crystal, space group, system, functional, result
Ti4ON3, R-3m, -, DFT-r2SCAN, bulk modulus 272 GPa
La2CuAlO6 (lanthanum copper aluminum oxide), R-3, element: O, DFT-r2SCAN, energy of a vacancy of O in a face 0.47 eV
In2Ga2O3(AsO4)2, P321, -, r²SCAN+rVV10, formation energy -1.63 eV per atom
Cs2MgI4, I4/mmm, -, r²SCAN+rVV10, bulk modulus 16 GPa
Heusler Pd2MnIn, -, -, DFT-r2SCAN, shear modulus 33 GPa; Young's modulus 92 GPa
Cd(SH)Cl, P6_3mc, -, r²SCAN+rVV10, density 3.74 g/cm³; energy above competing phases 48 meV/atom; cohesive energy 2.77 eV/atom
Sc2GeTe4, R-3m, -, r²SCAN+rVV10, magnetic moment 0.00 μB per atom
Ba3Pt2Te (barium platinum telluride), P6_3/mmc, -, r²SCAN+rVV10, magnetic moment 0.00 μB per atom